First-principles data

r2SCAN meta-GGA predicts that the (20-1) surface of Bi3S4Br in C2/m (remark: perhaps lowered by a distortion) has an E<sub>surf</sub> of 0.12 J m⁻².